Calculated properties

HSE06 gives Cd3Ir2Ag in P4/mmm, tetragonal a single-crystal elastic constant C33 of 154.0 GPa, a single-crystal elastic constant C44 of 76.30 GPa and a Voigt-Reuss-Hill Poisson ratio ν_VRH of 0.342.
r2SCAN+rVV10 predicts that ZrCu4Ga in F-43m, cubic has a density of states N(E) averaged over approximately E_F ± 0.4 eV of 0.552 states/eV per atom.
HSE06 gives MgRuAs in P-62m, hexagonal (remark: doubtful: it includes the strain energy of another functional's geometry) a ΔE_f of -0.52 eV atom⁻¹.
rev-vdW-DF2 gives Sr4PbTe5 in I4/m, tetragonal a ΔE_f of -1.54 eV atom⁻¹.
MACE-MPA-0 (machine-learned potential) gives Na2NiPd2Se4 in Fmmm, orthorhombic (remark: doubtful: it relaxed to a cell whose proportions differ from the given one's by over 8%) an atomic volume of 22.4 Å³ per atom.
PBEsol gives YPd in Cmcm a lowest optical phonon frequency at Γ (imaginary shown as negative) of 93.92 cm⁻¹.
LDA gives CoNi7 in Fm-3m, cubic a ΔE_f of 0.01 eV atom⁻¹.
PBEsol gives MgTi2C in R3m, rhombohedral an atomic volume of 15.1 Å³ per atom.